First-principles data

Y$_{2}$SiSe (P4/mmm), V$_{\mathrm{Si}}^{×}$ center, calculated in a cell of 32 atoms; DFT-PBEsol; average outward movement of the atoms coordinating the defect site: 0.075 Å; largest displacement of a host atom: 0.103 Å
SnGe$_{5}$ (P$\bar{3}$m1), V$_{\mathrm{Ge}}^{×}$ center (site 3 of 5), calculated in a cell of 36 atoms; DFT-PBEsol; average outward movement of the atoms coordinating the defect site: -0.425 Å; largest displacement of a host atom: 0.458 Å
Pd$_{3}$CaGe$_{2}$ (P6$_{3}$/mmc), V$_{\mathrm{Pd}}^{×}$ center (12-fold site), calculated in a cell of 36 atoms; DFT-r2SCAN; average outward movement of the atoms coordinating the defect site: -0.031 Å; largest displacement of a host atom: 0.237 Å
IrCo3Si2 (Pmc21), neutral Si-on-Co antisite (next to 4 Co, 4 Ir and 5 Si), 24-atom cell; DFT-r2SCAN; average outward movement of the atoms coordinating the defect site: 0.013 Å; largest displacement of a host atom: 0.448 Å
ordered Sn$_{0.2}$Ge$_{0.8}$S$_{0.4}$Te$_{0.6}$ (Cm), V$_{\mathrm{Te}}^{×}$ center (site 1 of 3), calculated in a cell of 30 atoms; DFT-PBEsol; average outward movement of the atoms coordinating the defect site: -0.384 Å; largest displacement of a host atom: 0.655 Å
Zn$_{5}$Ag$_{5}$Ca$_{2}$ (Pmmm), V$_{\mathrm{Ca}}^{×}$ center (next to 6 Ag and 12 Zn), calculated in a cell of 24 atoms; DFT-r2SCAN; average outward movement of the atoms coordinating the defect site: -0.017 Å; largest displacement of a host atom: 0.144 Å
Pt3Cu2 (P4/m), neutral Pt vacancy (next to 6 Cu and 6 Pt), 30-atom cell; DFT-r2SCAN; average outward movement of the atoms coordinating the defect site: -0.049 Å; largest displacement of a host atom: 0.104 Å
RuTa$_{15}$ (Pm$\bar{3}$m), V$_{\mathrm{Ta}}^{×}$ center (site 4 of 4), calculated in a cell of 32 atoms; DFT-r2SCAN (remark: doubtful: the result may have an error that comes from the set-up or the analysis); average outward movement of the atoms coordinating the defect site: -0.044 Å